Calculated properties

Compound	Space group	Functional	Remark	Result
trigonal BaAlSiH	P3m1, No. 156	r²SCAN+SOC	The undoped crystal's own electrons and holes change the coefficient by 10 μV/K or more up to 10¹⁹ per cm³ at 900 K, and the second set's often at heavier doping and lower temperature too. Those values hang on the gap, and on giving electrons and holes the same relaxation time. r2SCAN usually makes a gap too narrow. HSE06 gives these bands a gap of 1.18 eV	undoped conductivity over relaxation time (a, 600 K) 0.0016 ×10¹⁸ per Ω m s; undoped conductivity over relaxation time (a, 900 K) 0.065 ×10¹⁸ per Ω m s; undoped conductivity over relaxation time (c, 600 K) 0.00055 ×10¹⁸ per Ω m s; undoped conductivity over relaxation time (c, 900 K) 0.025 ×10¹⁸ per Ω m s
tetragonal HgCdTe2	I-42d, No. 122	r²SCAN+SOC	The undoped crystal's own electrons and holes change the coefficient by 10 μV/K or more up to 10¹⁸ per cm³ at 300 K, up to 10¹⁹ at 600 K and up to 10¹⁹ at 900 K, and the second set's often at heavier doping and lower temperature too. Those values, of which some even have their sign reversed, hang on the gap, and on giving electrons and holes the same relaxation time. r2SCAN usually makes a gap too narrow. HSE06 gives these bands a gap of 0.48 eV	undoped conductivity over relaxation time (300 K) 0.089 ×10¹⁸ per Ω m s; undoped conductivity over relaxation time (600 K) 0.55 ×10¹⁸ per Ω m s; undoped conductivity over relaxation time (900 K) 1.3 ×10¹⁸ per Ω m s
rhombohedral CdGaSbSe	R3m, No. 160	HSE06+SOC	-	undoped conductivity over relaxation time (a, 600 K) 0.0016 ×10¹⁸ per Ω m s; undoped conductivity over relaxation time (a, 900 K) 0.031 ×10¹⁸ per Ω m s; undoped conductivity over relaxation time (c, 600 K) 0.0012 ×10¹⁸ per Ω m s; undoped conductivity over relaxation time (c, 900 K) 0.026 ×10¹⁸ per Ω m s
KBiS2	R-3m	r²SCAN+SOC	The undoped crystal's own electrons and holes change the coefficient by 10 μV/K or more up to 10¹⁸ per cm³ at 900 K, and the second set's often at heavier doping and lower temperature too. Those values hang on the gap, and on giving electrons and holes the same relaxation time. r2SCAN usually makes a gap too narrow. HSE06 gives these bands a gap of 1.54 eV	undoped conductivity over relaxation time (a, 900 K) 0.017 ×10¹⁸ per Ω m s; undoped conductivity over relaxation time (c, 900 K) 0.00098 ×10¹⁸ per Ω m s